Simulation summary

crystal	case	functional	remark	result
CH₃O adsorbed on the (110) face of molybdenum with an existing adlayer of 2.3 EtCp/nm²	1.75 nm² cell	rev-vdW-DF2	-	net Bader charge on the adsorbate -0.63 e; work function change on adsorption -0.10 eV; highest harmonic wavenumber of the adsorbate 3014 cm-1
Al(CH3)Cp adsorbed on Al-terminated D023-ZrAl3(110)	-	r2SCAN+rVV10//rev-vdW-DF2	the same calculation in rev-vdW-DF2 missed its lab check; some starts fell apart, so it may be short-lived	formation energy (against Al(s), CH4(g) and H2(g)) 6.03 eV